Calculated properties

1. AgBaBrTe in P4/nmm: r2SCAN+rVV10 nearest-neighbour bond length d(Ag–Te) 2.92 Å, nearest-neighbour bond length d(Ba–Br) 3.21 Å
2. beta-F2Kr in P42/mnm: r2SCAN+rVV10 DOS effective mass m_d* of the conduction band 8.3 m_0, conduction band effective density of states N_c at 300 K 6e+20 per cm³, energy offset of the second conduction band from the first 0.00 eV, hole effective mass 2.2 m_0, valence-band density-of-states effective mass 2.4 m_0, N_v at 300 K 9.4e+19 per cm³
3. C6H24Br2N4O2 in P21/c: r2SCAN+rVV10 calculated VBM–CBM gap 5.1 eV
4. double perovskite NbO6ScSr2 in P21/c: r2SCAN meta-GGA bulk modulus B_0 162 GPa
5. Au3Ba2In6 in P-62m: r2SCAN meta-GGA PDOS(E_F) of barium 5d orbitals per eV per atom of Ba 0.48, PDOS(E_F) of gold 5d orbitals per eV per atom of Au 0.080, PDOS(E_F) of indium 5s orbitals per eV per atom of In 0.057, PDOS(E_F) of indium 5p orbitals per eV per atom of In 0.50
6. CHfSbTi in P-3m1: r2SCAN meta-GGA DOS(E_F) 0.59 per eV per atom
7. Cl8Pb3V in C222: r2SCAN+U+rVV10 convex hull distance ΔE_hull 102 meV/atom, crystal density 4.22 g cm⁻³, formation enthalpy with spin-orbit coupling -1.268 eV atom⁻¹
8. C11H13ON4Cl in P1: r2SCAN+rVV10 nearest-neighbour bond length d(H–O) 1.00 Å, nearest-neighbour bond length d(H–N) 1.02 Å, nearest-neighbour bond length d(C–H) 1.08 Å, closest N–N contact distance 1.31 Å, nearest-neighbour bond length d(C–N) 1.36 Å, closest C–C contact distance 1.37 Å
9. AlIrPdZn in P4mm: r2SCAN meta-GGA PDOS(E_F) of iridium 5d orbitals per eV per atom of Ir 0.19, PDOS(E_F) of palladium 4d orbitals per eV per atom of Pd 0.17, PDOS(E_F) of zinc 3d orbitals per eV per atom of Zn 0.008, PDOS(E_F) of aluminum 3p orbitals per eV per atom of Al 0.19
10. BaCa2Sn in Cmcm: r2SCAN meta-GGA elastic constant C44 9.2 GPa, elastic constant C55 26.7 GPa, elastic constant C66 20.3 GPa
11. S8V5 in C2/m: r2SCAN meta-GGA number of 3d electrons per vanadium atom in filled states 3.7, band center ε_3d − E_VBM of occupied V states -2.47 eV, number of 3p electrons per sulfur atom in filled states 4.6, band center ε_3p − E_VBM of occupied S states -3.66 eV
12. CdRhIO6 in P-31c: r2SCAN meta-GGA mean atoms-in-molecules (AIM) basin volume for Cd 14.5 Å³, mean atoms-in-molecules (AIM) basin volume for Rh 11.8 Å³, mean atoms-in-molecules (AIM) basin volume for I 9.1 Å³, mean atoms-in-molecules (AIM) basin volume for O 12.7 Å³